Calculated properties

When Sn at the Σ3 (112)[1-10] symmetric tilt grain boundary (coherent twin) in bcc Mo (1.37 solute atoms per nm²) is calculated with RPBE (remark: the same calculation in r2SCAN missed its lab check), the lowest segregation energy E_seg,min with respect to the most stable solute site in bulk Mo (negative if bound) is -0.25 eV.